Calculated properties

With revPBE, we obtain for the (11-20) face of ordered AlP0.5As0.25Sb0.25 (R3m, #160) (4.1 Å thick film) an electron affinity of 3.4 eV.
Calculations on the (1 1 0) face of rock-salt strontium monosulfide (Fm-3m, #225) (8.6 Å thick film) with DFT (PBE) yield an electron affinity of 2.0 eV.
With DFT (r2SCAN), we obtain for the (11-20) face of GeSi2 (P3m1, #156) (H-terminated 3.9 Å slab) an electron affinity of 2.8 eV.
Calculations on a sheet of Al5InSe3Te3 with LAK (remark: doubtful) yield an electron affinity of 3.6 eV.
With DFT (PBEsol), we obtain for the (1 1 0) face of ordered Sc0.5In0.5N (P4/mmm, #123) (9.1 Å thick film) an electron affinity of 3.8 eV.
With DFT (PBE), we obtain for the (0 1 0) face of As2Ga3Sb (Imm2, #44) (12.6 Å thick film) an electron affinity of 4.0 eV.
With DFT (PBEsol), we obtain for the (1 0 0) face of ordered MgSe0.4Te0.6 (C2/m, #12) (9.2 Å thick film) an electron affinity of 3.8 eV.
With DFT (PBE), we obtain for V(Cr)× (6-fold site) in a sheet of AlCl4Cr3O4 (calculated in a cell of 24 atoms) (remark: doubtful) an electron affinity of 6.2 eV.